Calculated properties

1. Al3As2Sb (Cm, monoclinic), biaxial ε_∥ = +1%, (001) plane: PET-MAD-S 1.6 (machine-learned potential) mean atomic volume 25.3 Å^3/atom
2. Sn5Si7 (P3m1), -1.6% biaxial strain in the (10-10) plane: PET-OMAD-S (machine-learned potential) mean atomic volume 25.1 Å^3/atom
3. YInN2 (R-3m): r2SCAN mean atomic volume 13.6 Å^3/atom
4. In3AlP2As2 (Cm), -1% biaxial strain in the (001) plane: PET-OMat-S (machine-learned potential) mean atomic volume 26.0 Å^3/atom